DFT results

lithium zinc thiophosphate (#82)
functional: r²SCAN
m*_DOS (electrons): 1.4 mₑ
conduction band effective density of states N_c at 300 K: 4.3e+19 cm⁻³
energy separation to the next conduction band: 0.96 eV
hole effective mass m_h*: 1.2 mₑ
DOS effective mass m*_DOS (holes): 1.9 mₑ
valence band effective density of states N_v at 300 K: 6.4e+19 cm⁻³